Crystal & Space group & Functional & Remark & Excess enthalpy over a mechanical mixture of C2/m In2GaTe3 and C2/m Al2GaTe3 [meV per atom] \\
\hline
AlIn3Ga2Te6 & Cm, monoclinic & SCAN & doubtful: it includes the strain energy of another functional's geometry & -2.602 \\